Simulation summary

Formula; System; Method; Average Bader charge of Zr [e]; Average Bader charge of O [e]
polar orthorhombic ZrO2 (space group Pca2₁); lattice-matched to the polar phase's (111) plane under +2% biaxial strain, in its own preferred orientation by energy; r²SCAN+rVV10; 2.69; -1.35